Calculated properties

[RPBE] cubic ZrGa12 (Fm-3m): electronic density of states near the Fermi level (within about 0.4 eV) = 0.387 states/eV per atom
[r2SCAN] orthorhombic Rb2PbO3 (Cmcm) (remark: doubtful): harmonic mean of the directional hole effective masses = 2.633 m0
[r2SCAN] HgZnSTe (R3m): calculated band gap = 0.00 eV
[PBEsol] trigonal ZrSiC2 (P3m1) (remark: without LO-TO splitting): top zone-centre optical mode = 847 1/cm
[rSCAN] DyBi2O4Cl (P4/mmm): largest single-site spin moment (m_max) = 4.843 Bohr magnetons
[optB88-vdW] Li2MnFeO4 (P2), +1.5% uniaxial strain along [010]: largest single-site spin moment (m_max) = 3.510 Bohr magnetons
[PBE] trigonal ScInGa2O6 (P-3m1): elastic modulus C13 = 124.3 GPa, elastic modulus C33 = 249.7 GPa, elastic modulus C44 = 93.91 GPa, VRH Poisson's ratio = 0.307, speed of sound (longitudinal, polycrystalline) = 7.021 km/s, transverse acoustic velocity vT in polycrystalline form = 3.706 km/s
[PET-MAD-S 1.6 (machine-learned potential)] zinc-blende GaN (F-43m): bulk modulus K = 189 GPa; vs measured: GaN (hexagonal, P63mc): bulk modulus = 193 GPa (isotropic Voigt average from measured single-crystal stiffnesses)
[WC] hexagonal NaAuAs (P63/mmc) (remark: doubtful: it includes the strain energy of another functional's geometry): formation energy per atom = -0.26 eV/atom
[PET-OMat-S (machine-learned potential)] rhombohedral AlGaSe2Te (R3m) (remark: doubtful: it includes the strain energy of another functional's geometry): formation energy per atom = -0.46 eV/atom
[r2SCAN] Ta3Nb3C2P4 (P-3m1), on the lattice of Ta3Nb3C2As4: calculated band gap = 0.00 eV
[PBEsol] monoclinic TaNb4C5 (C2/m), -3% axial strain in the [010] direction: atomic volume = 10.8 Å3/atom